A gain peak (mostly the O-C stretch of CH3 bonded to O) in the infrared difference spectrum (after less before, reacting groups only, field normal to the surface, 20 cm-1 line width) of the step O-H* + Hf(MeCp)2Me(OMe) → O-Hf(MeCp)Me(OMe)* + MeCpH on α-cristobalite SiO2(101) surface with 4.9 single silanol groups per nm² (1.6 nm² surface cell) was studied in r2SCAN+rVV10 (remark: not checked against measurements; the product may have lower forms), where its ΔI_IR gained per cell (equal-height single line) equals 49 km/mol.